Calculated properties

HSE03 predicts that a neutral S vacancy (site 6 of 8) in VMo2TaS8 [#156] (36-atom cell) has a largest spin moment on one atom of 1.126 μB.

HSE06 gives Ba3Mg2 [P4/mmm] (remark: doubtful: it includes the strain energy of another functional's geometry) an energy of formation of -0.05 eV/atom.

r²SCAN predicts that neutral antisite B on the P sublattice in B4P2AsSb [#115] (32-atom cell, from the pure elements) has a defect formation energy of 2.90 eV.

r²SCAN gives Sb2Se2Te [#160] a calculated widest gap near the Fermi level of 0.551 eV and a calculated gap between filled and empty levels of 0.551 eV.

HSE06 predicts that Hg on the Ga site (site 2 of 2) in In2Ga3Sb5 [#22] (1 in 9) has a substitution energy of 1.02 eV.

r2SCAN+SOC predicts that Ta on the Zr site in Zr4Ru7Si6 [#229] (1 in 8) has a substitution energy of 1.25 eV.

HSE06 predicts that ScSi2NbO8 [#82] has a calculated widest gap near the Fermi level of 4.491 eV and a calculated gap between filled and empty levels of 4.491 eV.

LDA predicts that RbInPo [#63] has a density of states within about 0.2 eV of the Fermi level of 0.094 states/eV per atom.

r2SCAN+rVV10 predicts that Ru on the Mo site in Mo2GaC MAX phase [#194] (1 in 16) has a density of states within about 0.4 eV of the Fermi level of 0.558 states/eV per atom.

MS-B86bl gives a (110)-oriented film of Au3Sn2Sb (about 13 Å thick (on the ordered crystal's own axes), with Si for the outermost Sn) (remark: doubtful) a density of states within about 0.2 eV of the Fermi level of 0.408 states/eV per atom.

r²SCAN predicts that P on the N site (site 2 of 8) in In3GaAl4N8 [#156] (1 in 32) has a substitution energy of 1.32 eV.

HSE06 gives the Pt3Ag5(110) surface [#123] (5.9 Å film) a work function of 4.63 eV.

rVV10 gives Te on the I site (next to 1 Ca and 2 Sr) in SrCaI4 [#10] (1 in 16) a net spin moment of the cell of 1 μB and a largest spin moment on one atom of 0.536 μB.

optB88-vdW gives Si substituting for N (site 3 of 4) in Y6ScInN8 [P2/m] (1 in 16) a calculated gap between filled and empty levels of 0.000 eV.

PBEsol gives a (101)-oriented film of Mg2Y3Sc (about 14 Å thick ({301} on the underlying tetragonal axes)) a work function of 3.27 eV.

r²SCAN gives SnC2N4 [Pn-3m] an onset of strong absorption (10 per μm) of 5.267 eV, a reflectance at 589 nm of 4.774 %, a refractive index at 589 nm of 1.559, an extinction coefficient at 589 nm of 0.000, a refractive index at 193 nm of 1.521 and an extinction coefficient at 193 nm of 0.942.

r²SCAN predicts that Cd2Ge2PBiAs2 [C2] (remark: doubtful: it includes the strain energy of another functional's geometry) has an energy of mixing from Cd2Ge2PAs3 and Cd2Ge2PBi3 in the C2 structure of 16.26 meV/atom.

HSE06 predicts that neutral antisite Cu on the In sublattice in AgCu3In [#2] (30-atom cell, from the pure elements) (remark: doubtful: it includes the strain energy of another functional's geometry) has a defect formation energy of 0.15 eV.

PBEsol gives Mn substituting for Fe (next to 4 Co, 4 Fe and 4 Ni) in Fe5CoPd2Ni2 [P4/mmm] (20% Mn) a lattice constant a of 2.653 Å, a lattice constant c of 17.01 Å, a mean distance from the doped site to its 12 nearest neighbours of 2.523 Å and a change in volume per atom of 1.511 %.

HLE17 predicts that SrIn2Ge2O8 [#147] (remark: doubtful) has a hole mass (harmonic mean over directions) of 8.466 m_e.

vdW-DF3-opt1 predicts that a neutral Se-on-Sn antisite in SnGeSSe3 [C2/m] (24-atom cell, from the pure elements) (remark: doubtful: it includes the strain energy of another functional's geometry) has a defect formation energy of 1.62 eV.

SOGGA11 predicts that a neutral Ba self-interstitial in Ba4As [#87] (25-atom cell, Ba-rich) (remark: doubtful: it includes the strain energy of another functional's geometry) has a defect formation energy of 2.42 eV.

SCAN predicts that Zr substituting for Hf (next to 4 C and 2 N) in Hf2NbCN2 [I4mm] (1 in 10) (remark: doubtful: it includes the strain energy of another functional's geometry) has a substitution energy of 0.12 eV.

r²SCAN gives the (10-10) surface of YAuO2 [P63/mmc] (6.1 Å film) an ionization energy of 5.75 eV.

SevenNet-l3i5+D3(BJ) (machine-learned potential) gives BaPbO2 [#26] a highest zone-centre vibration of the computed cell of 448.4 cm⁻¹.

MACE-MPA-0 (machine-learned potential) gives a neutral Al vacancy (site 2 of 2) in In2Al3Sb5 [#119] (30-atom cell, from the pure elements) a defect formation energy of 1.47 eV.

HSE06 predicts that Ba4GaO [#31] has a density of states within about 0.4 eV of the Fermi level of 0.729 states/eV per atom.

PET-OMat-S (machine-learned potential) predicts that Zn on the Cu site in Cu2B2SSe3 [#5] (1 in 8) has a substitution energy of 0.48 eV.

PBEsol gives a neutral Sn vacancy (site 2 of 7) in Sn7Ge9 [#156] (48-atom cell, Ge-rich) (remark: doubtful) a defect formation energy of 2.17 eV.

r²SCAN predicts that the Sr4IrPd(001) surface [#15] (12.8 Å film) has a density of states within about 0.2 eV of the Fermi level of 0.547 states/eV per atom.

HSE06 predicts that the Ga3Al2N2P3(100) surface [#119] (5.4 Å film) (remark: doubtful: it includes the strain energy of another functional's geometry) has a surface energy of 1.00 J/m2.

PBEsol predicts that Al4As3Sb [#6] has a mean electron mass of 0.13 m_e.